formula; space group; functional; result
monoclinic LiPr2IrO6 (lithium praseodymium iridium oxide); P21/c; r2SCAN meta-GGA; "elastic stiffness constant C44 82.4 GPa; elastic stiffness constant C55 59.0 GPa; elastic stiffness constant C66 64.5 GPa; elastic stiffness constant C15 13.3 GPa; elastic stiffness constant C25 -5.9 GPa; elastic stiffness constant C35 -4.6 GPa"
tetragonal MgMoRh2 intermetallic; P4/mmm; r2SCAN meta-GGA; worst-axis ρ0λ 7.86 ×10⁻¹⁶ Ω m²
monoclinic Na3Ca2PaTe6 (sodium calcium protactinium telluride); C2/m; r2SCAN+rVV10; "average QTAIM atomic volume of Na 10.2 Å^3; average QTAIM atomic volume of Ca 14.7 Å^3; average QTAIM atomic volume of Pa 22.1 Å^3; average QTAIM atomic volume of Te 49.9 Å^3"
tetragonal RhAl2 intermetallic; I4/mmm; r2SCAN meta-GGA; ΔHf -0.84 eV atom⁻¹